formula  space group  system  theory  remark  result
Si2CGe  Cm  point defect V_Si[0] (site 8 of 8), 48-atom supercell, referenced to the pure elements  DFT-LDA  doubtful: it includes the strain energy of another functional's geometry  energy of formation 0.54 eV
Rh2O3(II)-type aluminium oxide  -  point defect Pb_Al, substitution level 1/16  r²SCAN  -  energy of substitution 8.52 eV